compound	system	method	nearest nonbonded approach of adsorbate O to surface H [angstrom]
Si(nPr)(OMe)3 adsorbed on Si(100)-(2×1), with one H on each dimer atom	non-dissociative adsorption, θ = 0.42 nm⁻²	r2SCAN+rVV10	2.58